Computed values

[HSEsol] BiGa2CoLa [#123]: volume = 21.8 Å³/atom